With HSE06 on r2SCAN geometries, we obtain for an O atom (neighbours Ga at 1.91 Å (which has 4 O), In at 1.99 Å (4 O), In at 2.04 Å (5 O); 2.8 Å from the defect) at an O vacancy holding one H (charge +1; as H on metal; the missing O was bonded to 2 In and 1 Ga; nearest metals Ga at 1.8 Å, In at 2.3 Å, In at 2.7 Å, Zn at 3.2 Å and In at 3.5 Å) in amorphous InGaZnO4 of low density (4.75 g/cm³) (remark: such values missed their lab check; a learned potential made the glass) a ¹⁷O NMR quadrupolar coupling parameter C_Q of 5.49 MHz and a quadrupolar asymmetry parameter η_Q of 0.38.